Simulation summary

* La2RuIrB2N2 (P-4m2): r²SCAN per-atom electron population of the occupied Ir(5d) states 7.8, barycentre of the filled part of the Ir 5d band referenced to the Fermi energy -3.16 eV, per-atom electron population of the occupied B(2p) states 2.0, barycentre of the filled part of the B 2p band referenced to the Fermi energy -4.46 eV, per-atom electron population of the occupied N(2p) states 3.9, barycentre of the filled part of the N 2p band referenced to the Fermi energy -3.66 eV